| Compound | Space group | Case | Method | Remark | Result |
|---|---|---|---|---|---|
| Ba3CaMg | Cmcm | (001) surface, 12.5 Å film | HSEsol | - | density of states within about 0.2 eV of the Fermi level 1.204 states/eV per atom |
| Au2Y3Zn | P4/mmm, #123 | - | WC | - | density of states within about 0.2 eV of the Fermi level 0.706 states/eV per atom |
| AgHfMgZr | - | (110) film, ca. 9 Å thick | DFT-PBEsol | - | density of states within about 0.2 eV of the Fermi level 0.914 states/eV per atom |
| AuSn | Pnma, #62 | - | HISS | - | density of states within about 0.2 eV of the Fermi level 0.386 states/eV per atom |
| MoNiP(010) surface | Pnma, #62 | t_film = 10.9 Å | vdW-DF2 | - | density of states within about 0.2 eV of the Fermi level 0.631 states/eV per atom |
| FeIrPt6(100) surface | I4/mmm, #139 | t_film = 7.7 Å | DFT (r2SCAN) | - | density of states within about 0.2 eV of the Fermi level 0.988 states/eV per atom; spin polarisation near the Fermi level 1.33 %; largest spin moment on one atom 3.587 μB |
| V8Mo4Cr | C2/m | (100) surface, 8.5 Å film | r2SCAN+rVV10 | - | density of states within about 0.2 eV of the Fermi level 0.975 states/eV per atom |
| Ca5LaN4(100) surface | C2/m, #12 | t_film = 22.7 Å | v2-sregTM | - | density of states within about 0.2 eV of the Fermi level 0.328 states/eV per atom |
| Cu4Pt5(100) surface | I4/mmm, #139 | t_film = 4.0 Å | hybrid DFT (HSE06) | - | density of states within about 0.2 eV of the Fermi level 0.746 states/eV per atom |
| ZrTiPd2 | - | (110) film, about 13 Å thick (on the ordered crystal's own axes) | vdW-DF-cx | - | density of states within about 0.2 eV of the Fermi level 1.038 states/eV per atom |
| MoS3SeTa | Cm, #8 | sheet, 2-layer slab | DFT (r2SCAN) | - | density of states within about 0.2 eV of the Fermi level 0.476 states/eV per atom |
| SrZn2 | - | (10-11) film, about 14 Å thick | hybrid DFT (HSE06) | - | density of states within about 0.2 eV of the Fermi level 0.726 states/eV per atom |
| CuLaRhY(110) surface | F-43m, #216 | t_film = 12.3 Å | DFT (r2SCAN) | - | density of states within about 0.2 eV of the Fermi level 0.753 states/eV per atom |
| CuLaPdY(110) surface | F-43m, #216 | t_film = 5.0 Å | hybrid DFT (HSE06) | - | density of states within about 0.2 eV of the Fermi level 0.648 states/eV per atom |
| GeMn(10-11) surface | P6/mmm, #191 | t_film = 10.8 Å | DFT (r2SCAN) | - | density of states within about 0.2 eV of the Fermi level 0.465 states/eV per atom; spin polarisation near the Fermi level -3.11 %; largest spin moment on one atom 3.712 μB |
| TaCo4Al5 | P4/mmm | (101) surface, 11.1 Å film | DFT-PBEsol | - | density of states within about 0.2 eV of the Fermi level 0.649 states/eV per atom |
| Al4Co5In | P4/mmm, #123 | - | PBEsol+SOC | - | density of states within about 0.2 eV of the Fermi level 0.443 states/eV per atom |
| AuNb2V(110) surface | P4/mmm, #123 | t_film = 11.4 Å | HISS | doubtful | density of states within about 0.2 eV of the Fermi level 0.610 states/eV per atom |
| SnTa8 | I4/mmm, #139 | - | DFT-PBEsol | - | density of states within about 0.2 eV of the Fermi level 1.029 states/eV per atom; elastic constant C11 201.2 GPa; elastic constant C12 210.2 GPa; elastic constant C13 165.1 GPa; elastic constant C33 261.3 GPa; elastic constant C44 88.39 GPa |
| Ti6Pb2O | P-3m1 | - | DFT-PBEsol | - | density of states within about 0.2 eV of the Fermi level 0.996 states/eV per atom |
| SrCaInN | Cmcm | (001) surface, 4.9 Å film | DFT (LDA) | doubtful | density of states within about 0.2 eV of the Fermi level 0.400 states/eV per atom |
| NiPSc(100) surface | Pnma, #62 | t_film = 12.5 Å | DFT (LDA) | - | density of states within about 0.2 eV of the Fermi level 0.496 states/eV per atom |
| AlCoRhRu(11-20) surface | P3m1, #156 | t_film = 6.8 Å | DFT (r2SCAN) | - | density of states within about 0.2 eV of the Fermi level 0.755 states/eV per atom; spin polarisation near the Fermi level -28.76 %; largest spin moment on one atom 2.237 μB |
| FeAl6Ge2 | P-62m | - | v2-sregTM | - | density of states within about 0.2 eV of the Fermi level 0.304 states/eV per atom |